First-principles data

Task: estimate the G0W0@r2SCAN on r2SCAN+rVV10 geometries result for ZrO2, polar orthorhombic phase (Pca21) ((001) film at +2% biaxial strain) (remark: not checked against measurements).
Answer: theoretical band-gap energy 5.74 eV

Q: What does r2SCAN give for ZB GaN containing 66.7% scandium (cation basis) (stress-free, one quasi-random Sc32Ga16N48 cell) (remark: the same calculation in HSE06 missed its lab check)?
A: The theoretical band-gap energy (counting any defect levels) is 2.95 eV.

Q: What does LDA give for Hf0.5Zr0.5O2:La (6.25 cat%) in the monoclinic P21/c phase with compensating V_O on 1.56% of sites (stress-free, one quasi-random Hf15Zr15La2O63 cell) (remark: not checked against measurements)?
A: The theoretical band-gap energy (counting any defect levels) is 3.47 eV.

Task: estimate the HSE06 on r2SCAN+rVV10 geometries result for monoclinic (P21/c) HfO2 with Gd on 6.25% of the cation sites, Ce on 3.12% of the cation sites and compensating vacancies on 1.56% of the O sites (stress-free, one quasi-random Hf29Gd2CeO63 cell) (remark: not checked against measurements; 4f levels left out).
Answer: theoretical band-gap energy (counting any defect levels) 3.59 eV